Q: What does r2SCAN meta-GGA give for an In atom (neighbours O at 2.06, 2.16, 2.20, 2.22 and 2.34 Å; nearest metal Ga at 2.97 Å; 2.31 Å from the defect) at an O vacancy (charge +1; the missing O was bonded to 2 In and 2 Zn; nearest metals In at 1.9 Å, Zn at 2.2 Å, In at 2.3 Å, Zn at 2.6 Å and In at 3.4 Å) in amorphous In-Ga-Zn-O (In:Ga:Zn = 4:2:3) (remark: a learned potential made the glass; this form is never the stable one in HSE06)?
A: The s contribution to the local spin moment in the PAW sphere is 0.038 electrons, the p spin population ρp inside the atom's PAW sphere is 0.037 electrons and the atomic d spin population ρd within the PAW radius is 0.009 electrons.

Task: estimate the CCSD(T)//ωB97X-D3(BJ) result for the gas-phase DEA pathway of SiCl2(NCO) with SiCl2⁻ as the ionic fragment and NCO as the neutral fragment (remark: not checked against measurements).
Answer: 0 K thermochemical threshold energy 1.97 eV

Task: estimate the r2SCAN with semicore states result for the 24 Zn atoms in amorphous In-Ga-Zn-O (In:Ga:Zn = 1:3:2) (defect-free, quenched sample 5) (remark: such values missed their lab check; a learned potential made the glass).
Answer: overall mean magnitude of the ⁶⁷Zn NMR quadrupolar coupling C_Q 22.3 MHz, mean absolute ⁶⁷Zn C_Q of the 21 ZnO4 sites 22.7 MHz and mean absolute ⁶⁷Zn C_Q of the 3 ZnO5 sites 20.1 MHz

Task: estimate the DD-r2SCAN result for a nitrogen interstitial (N_i) in alpha-quartz SiO2 (net spin 1 μB at charge 0 and 0 μB at charge -1) (remark: such values missed their lab check).
Answer: photoluminescence linewidth at 0 K for recombination of a conduction-band electron with the defect in charge state 0 0.55 eV and emission bandwidth at 0 K for hole capture by a center of charge -1 0.63 eV

Q: What does r2SCAN+rVV10 give for polar Pca2₁ ZrO2 containing Gd on 6.25% of cation sites together with compensating O-site vacancies on 1.56% of O sites ((111) film at -2% biaxial strain, one quasi-random Zr30Gd2O63 cell, uniform polarization reversal with oxygen crossing the cation planes, through Pbcm) (remark: this method missed its lab check; the polar phase is strongly distorted; real films switch at far lower fields)?
A: The intrinsic coercive field from max. dE/dP along the path, forward switching is 12.9 MV/cm and the theoretical intrinsic coercivity from the steepest slope of the polarization-reversal path, backward is 12.5 MV/cm.

Q: What does r2SCAN meta-GGA give for P replacing Al at the (112)[1-10] STGB in θ-CuAl2 (substituting for Al 1.9 Å from the boundary plane, one solute atom per 0.83 nm²) (remark: not checked against measurements)?
A: The segregation energy from substitutional solution in the CuAl2 bulk (negative when the solute is bound) is -0.08 eV.

Task: estimate the HSE06 at r2SCAN's lattice result for a hydrogen interstitial (H_i) in wurtzite AlN [P6_3mc] (charge +1, C3v symmetry).
Answer: H–N bond length at the defect 1.008 Å and d(H···N) from the defect H to the closest acceptor it faces 2.56 Å

Q: What does r2SCAN-D4//PBE0-D3(BJ) give for the gas-phase reaction Te(iPr)Cl → TeCl + iPr (remark: spin-orbit coupling is treated only roughly)?
A: The DH_298 (bond dissociation enthalpy) is 184.0 kJ/mol.

Task: estimate the DFT-LDA result for perovskite CaTiO3 with 2 Al for Ti and 1 O vacancy in 8 formula units (lowest arrangement found, stress-free, space group P1, pseudocubic axes a ≤ b ≤ c) (remark: not checked against measurements; the cell is polar, so this may be a frozen ferroelectric's response; includes local shifts around the defects).
Answer: point-charge polarization with formal ionic charges 2.7 μC/cm2

Q: What does r2SCAN+rVV10 give for lone Sr atom on a substrate-free pristine 1T-ZrS2 single layer (where it lands) (remark: this method missed its lab check)?
A: The vertical distance from the sheet midplane is 3.24 Å.

Q: What does r2SCAN+rVV10 give for a surface Si atom (bonded to Co and Si, and to 2 O of the adsorbate; 0.4 Å above the adsorbate-free surface's top heavy atom) beside reacted O3 (split into 2 × O (on Si) and O (on Co and Si)) on Si-terminated bare CoSi2(111) surface (outermost trilayer Si-Co-Si) (coverage 0.91 per nm²) (remark: other products may be lower)?
A: The bond distance R(Si–Co) is 2.16 Å, the bonded Si–Si distance is 2.54 Å and the Si–O(ads) bond length is 1.66 Å.

Task: estimate the r2SCAN meta-GGA result for an O atom (bonded to 2 In and 1 Ga at 1.91 to 2.10 Å) in amorphous In-Ga-Zn oxide (In:Ga:Zn = 3:1:2) (defect-free, quenched sample 4) (remark: such values missed their lab check; a learned potential made the glass).
Answer: ¹⁷O quadrupolar coupling constant C_Q 5.08 MHz and electric field gradient asymmetry parameter 0.10

Q: What does r2SCAN + T-matrix and Boltzmann transport give for Ti on B's site in zinc-blende BP [F-43m] (charge +1, Ti relaxed off the site, no free-carrier scattering, 1e20 defects/cm³) (remark: this method missed its lab check on dopants that give free carriers)?
A: The mean defect-induced phonon scattering rate at 1.5 THz is 0.19 ns⁻¹, the mean defect-induced phonon scattering rate at 2 THz is 0.64 ns⁻¹, the mean defect-induced phonon scattering rate at 3 THz is 4.3 ns⁻¹, the mean defect-induced phonon scattering rate at 4 THz is 36 ns⁻¹, the mean defect-induced phonon scattering rate at 6 THz is 190 ns⁻¹ and the mean defect-induced phonon scattering rate at 8 THz is 170 ns⁻¹.

Task: estimate the ωB97M-V/C-PCM//B3LYP-D4 result for the aqueous cleavage of the Si-Si bond of SiH(OH)-SiH2 in the ring SiH(OH)(SiH2)3 (a cluster model of amorphous silicon) by HF2⁻ (3 further explicit waters, etchant at 1 mol/L, associative path) (remark: this method missed its lab check).
Answer: Δ‡G at 25 °C (greatest increase from the reactants or any preceding local minimum) 46.6 kJ/mol and log10(k_Eyring/s⁻¹) per bond at 25 °C with 1 mol/L etchant 4.6

Task: estimate the r2SCAN+rVV10 result for Hf(NMe2)4 adsorbed on β-Si3N4(0001) with 6.0 OH and 6.0 NH per nm² (coverage 0.67 per nm², reacted: HfC8H25N4 (with H from the surface, on O)) (remark: not checked against measurements; the surface is metastable, as it has a lower form; other products may be lower).
Answer: ΔE_ads, reactive, from the gas phase (exothermic < 0) -2.04 eV

Task: estimate the r2SCAN+rVV10//rev-vdW-DF2 result for CH3C(CH)NCCHN/CoAl(110) with mixed Al/Co termination (remark: the same calculation in rev-vdW-DF2 missed its lab check; the energy of spin polarization is rev-vdW-DF2's; the slab's lower magnetic state isn't used).
Answer: energy of formation from CH4(g), NH3(g) and H2(g) 6.07 eV